First-principles data

Pca2_1 Hf$_{0.5}$Zr$_{0.5}$O$_2$:(Al,Ti) with 12.5% Al and 6.25% Ti on the cation sublattice and 3.12% charge-compensating V_O on the O sublattice, stress-free, one quasi-random Hf13Zr13Al4Ti2O62 cell, uniform polarization reversal with the polar and spacer layers swapping roles
functional: r2SCAN
remark: the same calculation in r2SCAN+rVV10 missed its lab check; a more distorted form of the stress-free polar phase is lower; real films switch at far lower fields
intrinsic coercive field from the path's steepest slope (forward): 13.1 MV/cm
intrinsic coercive field from the path's steepest slope (backward): 6.9 MV/cm

gaseous GaMe3(OH2)
functional: PBE0-D3(BJ)
dipole moment: 2.95 D
HOMO energy: -6.96 eV
computed HOMO-LUMO gap: 6.16 eV
zero-point energy: 344.6 kJ/mol
standard entropy at 298 K: 427 J/(mol K)
harmonic wavenumber of the strongest infrared band: 409 cm-1

LiAu3Sn4 (space group P63mc), r2SCAN structure
functional: r2SCAN + Boltzmann transport with a constant mean free path
remark: this method missed its lab check; so anisotropic that a polycrystal's value can lie far from the mean
apparent carrier density from the size of the mean Hall coefficient at 295 K: 2.77 ×10²² cm⁻³
Hall mobility at 295 K per nm of mean free path: 1.12 cm²/(V s)

clean Mo(110), reaction Mo(CO)6 → Mo(CO)6* (between the inhibitors) at a full inhibitor layer of 2,2,6,6-tetramethyl-3,5-heptanedione (enol) (bound by Hthd → C11H19O2* + ½ H2; 1.3 per nm²), 1.54 nm² cell, gas at 10 Pa
functional: transition-state theory on r2SCAN+rVV10
remark: not checked against measurements; from a constrained structure, not a true saddle; the top may be a constrained point on the way into the layer; with estimated vibrations
log10 of the prefactor of the reaction from the adsorbed state in s⁻¹ (250 °C): 13.5
log10 of the rate constant of the reaction from the adsorbed state in s⁻¹ (250 °C): 11.9

clean (10$\bar{1}$0) surface of AlN, reaction NH3(g) → NH2* + H* (dissociative adsorption; NH2 goes to the Al atom and H to the N atom) at two top atoms that surface each other across a trough (bare Al and bare N), 1.23 nm² cell
functional: RPBE//r2SCAN+rVV10
remark: r2SCAN+rVV10 missed its lab check on barriers
activation barrier (from the adsorbed state): 0.16 eV
transition-state energy (relative to the separated reactants): -1.21 eV
reverse barrier: 0.30 eV

amorphous In-Ga-Zn-O (In:Ga:Zn = 1:1:2), O atom (bonded to 2 Ga and 1 Zn; 2.60 Å from the defect) at an O vacancy (charge 0; the missing O was bonded to 2 In and 1 Ga; nearest metals In at 2.0 Å, In at 2.4 Å, Ga at 2.6 Å, Zn at 3.1 Å and In at 3.8 Å)
functional: LAK on r2SCAN geometries
remark: such values missed their lab check; a learned potential made the glass
quadrupole coupling C_Q of ¹⁷O: 4.78 MHz

alpha-gallium nitride, $\mathrm{V_{Ga}}$, charge 0, spin 3/2, about C3v symmetry, nucleus: Ga with 4 N at 1.91 to 1.97 Å, 1.91 Å from the atom with the most spin, mean of 3 alike
functional: r2SCAN on HSE06 geometries
remark: the isotropic part lacks core polarization; in a test radical the isotropic part was over 25% off the all-electron value
isotropic ⁶⁹Ga hyperfine coupling a: -28.5 MHz
axial ⁶⁹Ga hyperfine coupling b (A∥ = a + 2b): 0.24 MHz

the gas-phase reaction TeH(NHtBu) → TeH + NHtBu
functional: a collision-limit estimate on PBE0-D3(BJ)
remark: not checked against measurements; spin-orbit coupling is treated only roughly
log10 of an upper bound on the high-pressure rate constant in s⁻¹ (200 °C): -2.7
log10 of an upper bound on the high-pressure rate constant in s⁻¹ (300 °C): 0.9
log10 of an upper bound on the high-pressure rate constant in s⁻¹ (400 °C): 3.4

c-boron phosphide, $\mathrm{Cu_{i}}$, charge +1, no free-carrier scattering, 1e20 defects/cm³
functional: r2SCAN + T-matrix and Boltzmann transport
remark: this method missed its lab check on dopants that give free carriers
lattice thermal conductivity at 300 K (with only the defect's force-constant change, as if it had no mass): 295 W/(m K)

the gas-phase abstraction Ru(C2H5)Cp(CO)2 + CH3 → Ru(CH3CH)Cp(CO)2 + CH4
functional: transition-state theory with Eckart tunneling on PW6B95-D3(BJ)//ωB97X-D3(BJ)
remark: not checked against measurements
log10 of the rate constant in cm³ molecule⁻¹ s⁻¹ (100 °C, high-pressure limit): -16.4
log10 of the rate constant in cm³ molecule⁻¹ s⁻¹ (200 °C, high-pressure limit): -15.8
log10 of the rate constant in cm³ molecule⁻¹ s⁻¹ (300 °C, high-pressure limit): -15.3
log10 of the rate constant in cm³ molecule⁻¹ s⁻¹ (400 °C, high-pressure limit): -15.0

InGaZnO$_4$ quenched into the amorphous state at 270 K ps⁻¹, H atom (neighbours Zn at 1.65 Å (which has 4 O), In at 1.88 Å (5 O); nearest O at 2.69 and 2.76 Å) at interstitial H (charge -1; as H on metal; nearest metals Zn at 1.6 Å, In at 1.9 Å, Zn at 2.9 Å, In at 3.1 Å and Ga at 3.2 Å)
functional: HSE06 on r2SCAN geometries
remark: such values missed their lab check, which had only other elements; a learned potential made the glass; usually not the lowest form at this charge
quadrupole coupling C_Q of ²H: 0.086 MHz
field-gradient asymmetry η: 0.04

single Li atom on unsupported 1H-phase MoTe$_2$ monolayer with one Mo atom removed
functional: r2SCAN+rVV10
remark: not checked against measurements; a trap on the path costs more to leave; assumes that the spin changes freely; leaving the opening costs more
barrier to pass through the sheet from where it lands: 0.48 eV

cubic gallium arsenide, $\mathrm{Li_{i}}$, charge +1, no free-carrier scattering, 1e20 defects/cm³
functional: r2SCAN + T-matrix and Boltzmann transport
remark: this method missed its lab check on dopants that give free carriers; the defect's scattering is probably a little low
mean phonon-defect scattering rate from the force-constant change alone (0.5 THz): 0.0022 ns⁻¹
mean phonon-defect scattering rate from the force-constant change alone (1 THz): 0.054 ns⁻¹
mean phonon-defect scattering rate from the force-constant change alone (1.5 THz): 0.54 ns⁻¹
mean phonon-defect scattering rate from the force-constant change alone (2 THz): 7.0 ns⁻¹
mean phonon-defect scattering rate from the force-constant change alone (3 THz): 29 ns⁻¹
mean phonon-defect scattering rate from the force-constant change alone (4 THz): 4.9 ns⁻¹

dimolybdenum nitride (Mo$_2$N) (space group I4$_1$/amd), ruthenium hopping between interstitial positions
functional: optB86b-vdW on r2SCAN geometries
remark: not checked against measurements; the host's order may not be its lowest; the perfect host can distort, which makes this less sure; a lower, rearranged form of the interstitial may be missing; a lower, disordered structure isn't counted
migration barrier (in all three dimensions): 1.41 eV
solution energy at the highest saddle (against bulk Ru): 6.33 eV

Ru2 cluster on W(110), lowest form found, unreacted with the surface
functional: RPBE
remark: the same calculation in r2SCAN+rVV10 missed its lab check
binding energy per atom against isolated adatoms (positive if bound): -0.08 eV
energy to detach one atom as an isolated adatom: -0.16 eV
energy per atom relative to the bulk metal: -0.07 eV
binding energy per atom against free atoms (positive if bound): 6.05 eV

gaseous SnEt4, name: tetraethyltin
functional: B2GP-PLYP-D3(BJ)//ωB97X-D3(BJ)
remark: not checked against measurements
vertical ionization energy: 8.75 eV
adiabatic ionization energy: 7.90 eV

wurtzite CdS (space group P63mc), Sb on S's site, in the growth that favours it most, with chemical potentials relative to the elements of -0.16 eV for Sb and -1.57 eV for S
functional: r2SCAN+rVV10 with HSE06 band edges
remark: not checked against measurements
formation energy with Fermi level at valence band top (charge +2): 0.66 eV
formation energy with Fermi level at valence band top (charge +1): 0.87 eV
formation energy with Fermi level at valence band top (charge -1): 2.82 eV

reaction 2 RuCl4(g) + 7 [Al(CH3)2Cl]2(g) → Ru2Al3(s) + 11 Al(CH3)Cl2(g) + 17 CH3(g)
functional: rev-vdW-DF2
remark: this method missed its lab check, putting depositions too far uphill
electronic reaction energy: 24.71 eV
reaction free energy with each gas at 1 bar (200 °C): 9.15 eV
reaction free energy with each gas at 1 bar (300 °C): 6.33 eV
reaction free energy with each gas at 1 bar (400 °C): 3.54 eV

clean Ru(0001), Ru atom (in C9H10O3Ru; bonded to 4 C and O, and to 2 Ru of the surface) of reacted tricarbonyl(2,3-dimethylbutadiene)ruthenium (split into C8H10O2Ru (on Ru) and CO (on Ru)), coverage 0.99 per nm²
functional: r2SCAN ΔSCF on r2SCAN+rVV10 geometries
remark: not checked against measurements; other products may be lower; less sure for a transition metal in a compound
core-level Ru 3d5/2 binding-energy shift (relative to Ru bonded to 7 C in gaseous Ru(dmbd)(CO)3, after adding the adsorbate-free surface's work function): -2.10 eV
initial-state part of the Ru 3d5/2 shift (relative to Ru bonded to 7 C in gaseous Ru(dmbd)(CO)3, after adding the adsorbate-free surface's work function): 0.37 eV
final-state (screening) part of the Ru 3d5/2 shift (relative to Ru bonded to 7 C in gaseous Ru(dmbd)(CO)3, after adding the adsorbate-free surface's work function): -2.47 eV

gas-phase ion-pair formation e⁻ + Si(nBu)Cl3 → Si(nBu)Cl2⁺ + Cl⁻ + e⁻
functional: PBE0-D3(BJ)//ωB97X-D3(BJ)
remark: not checked against measurements
thermochemical threshold energy at 0 K: 7.93 eV

zinc-blende indium phosphide, $\mathrm{Sr_{In}}$
functional: r2SCAN+rVV10
distance from the Sr atom to its nearest neighbour, P (charge +1): 2.89 Å
displacement of the Sr atom from the lattice site (charge +1): 1.15 Å
distance from the Sr atom to its nearest neighbour, P (charge 0): 2.80 Å
displacement of the Sr atom from the lattice site (charge 0): 0.82 Å
distance from the Sr atom to its nearest neighbour, P (charge -1): 2.80 Å
displacement of the Sr atom from the lattice site (charge -1): 0.60 Å

a free-standing (011) film of 8 cation layers cut from monoclinic (P21/c) HfO2, with 3 × (O replaced by NH) on each face per 37 Å² cell
functional: r2SCAN on r2SCAN+rVV10 geometries
remark: not checked against measurements
surface energy (mean of both faces, relative to the crystal and free NH3 and H2O at 0 K): 2.99 J/m2
energy relative to the bulk monoclinic (P21/c) phase and free NH3 and H2O at 0 K: 869.6 meV per cation
energy change from the bare film (per O replaced by NH, taking up NH3 and giving off H2O, negative if favorable): 0.960 eV

(N, F) co-doped anatase TiO$_2$ (1 N_O + 1 F_O in 8 f.u.), lowest arrangement found, stress-free, space group Cmm2, the ideal anatase cell's axes a ≤ b
functional: LDA
remark: the same calculation in r2SCAN+rVV10 missed its lab check
soft-mode frequency along a: 258 cm-1
soft-mode frequency along b: 169 cm-1
soft-mode frequency along c: 337 cm-1
soft-mode share of the ionic permittivity along a: 0.44
soft-mode share of the ionic permittivity along b: 0.23
soft-mode share of the ionic permittivity along c: 0.37

α-cristobalite SiO2(101) with 4.9 Cl per nm², reaction Cl* + BuSH → SBu* + HCl (BuSH = butanethiol), 1.63 nm² cell, gas at 10 Pa
functional: transition-state theory on optB88-vdW//r2SCAN+rVV10
remark: r2SCAN+rVV10 missed its lab check on sticking probabilities
log10 of the net rate per site in s⁻¹, ignoring competing reactions (150 °C): -12.5
log10 of the net rate per site in s⁻¹, ignoring competing reactions (250 °C): -10.3
log10 of the net rate per site in s⁻¹, ignoring competing reactions (350 °C): -8.8
log10 of the net rate per site in s⁻¹, ignoring competing reactions (450 °C): -7.7